Simulation summary

* HfTi3Pt6Ni6 (Fmm2, orthorhombic): DFT (r2SCAN) (remark: doubtful: the average over energy may be far from the value at the Fermi level itself, and can even change the other way) DOS near EF (about ±0.4 eV) 0.488 states/eV per atom
* TiW7 (P-4m2), Ag substituting for Ti, 1 in 4: HSE12s DOS near EF (about ±0.4 eV) 0.513 states/eV per atom
* LaPdGa2Si (C2): optB88-vdW DOS near EF (about ±0.4 eV) 0.297 states/eV per atom
* Hg2Sn4TeSSe4 (Cmmm): DFT (PBEsol) DOS near EF (about ±0.4 eV) 0.324 states/eV per atom